At the DFT (PBEsol) level, the Al_Si defect in TiGeSi (space group Fdd2) (substitution level 1/12) shows a lattice parameter a of 4.882 angstrom, a b of 8.647 angstrom, a c of 8.366 angstrom, a mean dopant–neighbour distance over the 10 closest atoms of 2.734 angstrom and a relative change in volume per atom of 0.616 %.
At the DFT (PBE) level, the Cd_In defect in ordered Sc0.6In0.4N (space group C2/m) (substitution level 1/6) shows a lattice parameter a of 10.27 angstrom, a b of 4.588 angstrom, a c of 7.286 angstrom, a mean dopant–neighbour distance over the 6 closest atoms of 2.395 angstrom and a relative change in volume per atom of 0.329 %.
At the DFT (r2SCAN) level, MgGeO2 (space group Pnma) shows a lattice parameter a of 6.362 angstrom, a b of 3.362 angstrom, a c of 10.00 angstrom, a crystal density of 4.002 g/cm3, an average nearest-neighbor distance of 1.904 angstrom and a minimum interatomic distance of 1.831 angstrom.
According to DFT (PBEsol), Ti substituting for Hf in Hf2CN (space group R-3m) (7.14% Ti) has a lattice parameter a of 3.209 angstrom, a c of 15.74 angstrom, a mean dopant–neighbour distance over the 6 closest atoms of 2.243 angstrom and a relative change in volume per atom of -1.127 %.
At the DFT (PBEsol) level, ordered Ge0.125Si0.875 (space group Pm) shows a lattice parameter a of 7.743 angstrom, a b of 3.872 angstrom and a c of 10.92 angstrom.
At the DFT (r2SCAN) level, InAlN2 (space group P3m1) shows a lattice parameter a of 3.313 angstrom and a c of 16.33 angstrom.
According to DFT (PBE), WSiC2 (space group P63mc) has a lattice parameter a of 3.106 angstrom, a c of 11.29 angstrom, a crystal density of 8.310 g/cm3, an average nearest-neighbor distance of 1.943 angstrom and a minimum interatomic distance of 1.881 angstrom.
According to DFT (PBEsol), the Zn_Cu defect in half-Heusler MgCuSb (space group F-43m) (substitution level 1/8) has a lattice parameter a of 6.205 angstrom, a mean dopant–neighbour distance over the 8 closest atoms of 2.754 angstrom and a relative change in volume per atom of 1.925 %.